ωB97M-V//PBE0-D3(BJ) run on gas-phase reaction Fe(dmp)3 → Fe(dmp)2 + dmp, dmp: 3-dimethylaminopropyl (remark: not checked against measurements; a ground state's spin is unsure) finished: bond dissociation enthalpy at 298 K = 138.4 kJ/mol, Gibbs energy of reaction at 298 K and 1 bar = 67 kJ/mol, Gibbs energy of reaction at 500 K and 1 bar = 17 kJ/mol, Gibbs energy of reaction at 700 K and 1 bar = -32 kJ/mol